DFT results

RPBE//rev-vdW-DF2 run on CHC* dissociation into CH* and C* on Mo(111) finished: activation barrier from the adsorbed reactant = 1.21 eV
r2SCAN+rVV10//rev-vdW-DF2 run on reaction Ir(acac)(CO)2* → Ir(CH3C(O)CC(CH3)O)(CO)2* + H* on Ir(111) precovered with 5.6 CO per nm², 1.61 nm² cell, acac: acetylacetonate (remark: the same calculation in rev-vdW-DF2 missed its lab check on clean surfaces' barriers) finished: activation barrier from the adsorbed reactant = 1.04 eV, reverse activation barrier from the separately adsorbed products = 1.54 eV, energy of the transition state relative to the gas-phase reactant = -1.63 eV
optB88-vdW//rev-vdW-DF2 run on the reaction SiHI* → SiI* + H* on Co/Si-terminated CoSi(100) (remark: the same calculation in rev-vdW-DF2 missed its lab check; a bond is so stretched that an adsorbate may be little more than its pieces) finished: activation barrier from the adsorbed reactant = 0.09 eV
r2SCAN+rVV10//rev-vdW-DF2 run on loss of one H atom from adsorbed CFCOH to the Ru(0001) surface, leaving CFCO* and H* (remark: the same calculation in rev-vdW-DF2 missed its lab check) finished: activation barrier from the adsorbed reactant = 1.12 eV, energy of the transition state relative to the gas-phase reactant = -3.69 eV
RPBE//rev-vdW-DF2 run on breakdown of Al(CH₃)ClI already adsorbed on Al-terminated θ-CuAl₂(001) into co-products AlClI* and CH₃* finished: activation barrier from the adsorbed reactant = 0.90 eV, energy of the transition state relative to the gas-phase reactant = -0.15 eV
rev-vdW-DF2 run on elementary step AlCl₃F* + * → AlCl₂F* + Cl* on RuAl(100) with Al termination (remark: this method missed its lab check) finished: activation barrier from the adsorbed reactant = 0.21 eV
optB88-vdW//rev-vdW-DF2 run on loss of one H atom from adsorbed CH₃CH₂CH₃ to the Cu(111) surface, leaving CH₃CH₂CH₂* and H* (remark: the same calculation in rev-vdW-DF2 missed its lab check) finished: activation barrier from the adsorbed reactant = 1.58 eV, energy of the transition state relative to the gas-phase reactant = 1.20 eV
r2SCAN+rVV10//rev-vdW-DF2 run on *Al(CH₃)BrCl → *Al(CH₃)Cl + *Br on the Al/Sc-terminated Al₃Sc(111) facet (remark: the same calculation in rev-vdW-DF2 missed its lab check) finished: activation barrier from the adsorbed reactant = 0.12 eV, energy of the transition state relative to the gas-phase reactant = -1.80 eV
optB88-vdW//rev-vdW-DF2 run on dissociation step *Rh(CH₂CHCH₂)(CO)₂ → *Rh(CO)₂ + *CH₂CHCH₂ on the (211) facet of Rh (remark: the same calculation in rev-vdW-DF2 missed its lab check; an earlier saddle may be higher; the top lies below the separated reactants or products) finished: activation barrier from the adsorbed reactant = -0.03 eV, energy of the transition state relative to the gas-phase reactant = -4.20 eV
r2SCAN+rVV10//rev-vdW-DF2 run on the reaction AlFI2* → AlI2* + F* on Al-terminated Al3Ta(110) (remark: the same calculation in rev-vdW-DF2 missed its lab check) finished: activation barrier from the adsorbed reactant = 0.78 eV, energy of the transition state relative to the gas-phase reactant = -2.06 eV
rev-vdW-DF2 run on elementary step CCN* + * → C2* + N* on TaSi₂(10-12) with Si termination (remark: this method missed its lab check; the surface itself rearranges) finished: activation barrier from the adsorbed reactant = 1.18 eV
rev-vdW-DF2 run on dissociation step *SiHCH₃ → *CH₃ + *SiH on the (0001) facet of Co (remark: this method missed its lab check) finished: activation barrier from the adsorbed reactant = 1.11 eV
rev-vdW-DF2 run on the reaction C2H6* → C2H5* + H* on Al/Ir-terminated IrAl(110) (remark: this method missed its lab check) finished: activation barrier from the adsorbed reactant = 0.59 eV, energy of the transition state relative to the gas-phase reactant = 0.37 eV
r2SCAN+rVV10//rev-vdW-DF2 run on Ni(CH₃)Cl* dissociation into NiCl* and CH₃* on the Al/Ni-terminated NiAl(110) surface (remark: the same calculation in rev-vdW-DF2 missed its lab check) finished: activation barrier from the adsorbed reactant = 0.59 eV
RPBE//rev-vdW-DF2 run on dissociation of SiI₂CH₃* into SiICH₃* and I* on Si-terminated hexagonal MoSi₂(10-11) (remark: the surface itself rearranges) finished: activation barrier from the adsorbed reactant = 0.13 eV
r2SCAN+rVV10//rev-vdW-DF2 run on reaction Ti(N(CH3)2)* → Ti* + N(CH3)2* on Si-terminated C54-TiSi2(111) (remark: the same calculation in rev-vdW-DF2 missed its lab check; the saddle has no imaginary mode on a rigid slab; the surface itself rearranges) finished: activation barrier from the adsorbed reactant = 1.27 eV
optB88-vdW//rev-vdW-DF2 run on Al(CH₃CH(CH₃)O)I* → AlI* + CH₃CH(CH₃)O* on the Al-terminated γ-TiAl(110) surface (remark: the same calculation in rev-vdW-DF2 missed its lab check) finished: activation barrier from the adsorbed reactant = 0.65 eV
RPBE//rev-vdW-DF2 run on decomposition of surface-bound CH₂NCH to surface-bound CH₂N and CH on silicon-terminated tetragonal WSi₂(112) (remark: the barrier may be too low, as DFT didn't follow the whole path) finished: activation barrier from the adsorbed reactant = 1.72 eV
rev-vdW-DF2 run on splitting of surface-bound Mo(NH₂)I₄ into surface-bound Mo(NH)I₄ and one hydrogen adatom on the (001) face of beta-Mo₂N terminated by molybdenum and nitrogen (remark: this method missed its lab check) finished: activation barrier from the adsorbed reactant = 1.20 eV
rev-vdW-DF2 run on CHC(CH)N* → CHCCH* + N* on Si-terminated CoSi₂(111) with 16.1 Si/nm² preadsorbed, cell cross-section 1.12 nm^2 (remark: this method missed its lab check on clean surfaces' barriers) finished: activation barrier from the adsorbed reactant = 0.93 eV, energy of the transition state less that on the clean surface, both relative to the gas = 0.55 eV
RPBE//rev-vdW-DF2 run on the reaction AlH2(N(CH3)2)* → AlH2* + N(CH3)2* on Al-terminated Al3Ti(110) finished: activation barrier from the adsorbed reactant = 0.84 eV, energy of the transition state relative to the gas-phase reactant = -0.57 eV
r2SCAN+rVV10//rev-vdW-DF2 run on I abstraction from SiIOC(CH₃)(CHC(CH₃)(O))* by the Ru/Si-terminated CsCl-type RuSi(110) surface to give SiOC(CH₃)(CHC(CH₃)(O))* and I* (remark: the same calculation in rev-vdW-DF2 missed its lab check) finished: activation barrier from the adsorbed reactant = 0.55 eV
optB88-vdW//rev-vdW-DF2 run on Ta(NH₂)F* + HF* formation from Ta(NH₂)(HF)F* on the (10-11) plane of ε-TaN with a terminating N layer (remark: the same calculation in rev-vdW-DF2 missed its lab check; freeing the products takes more than this barrier; a reactant or product has no intact minimum) finished: activation barrier from the adsorbed reactant = 0.03 eV
RPBE//rev-vdW-DF2 run on the reaction CHCHCHCHCCHC* → CCHCHCHCCHC* + H* on Ni(111) finished: activation barrier from the adsorbed reactant = 0.53 eV